a-InGaZnO₄ obtained at a quenching rate of 270 K ps⁻¹, O atom (bonded to 1 In and 2 Ga; 3.44 Å from the defect) at an O vacancy holding two H (charge +2; as one H on metal and a hydroxyl; the missing O was bonded to 2 In and 2 Zn; nearest metals Zn at 1.7 Å, Zn at 1.9 Å, In at 2.9 Å, In at 3.4 Å and Ga at 3.5 Å) by HSE06 on r²SCAN geometries (remark: such values missed their lab check; a learned potential made the glass; includes a lasting rearrangement of the glass) -> ¹⁷O quadrupole coupling constant (C_Q) 4.59 MHz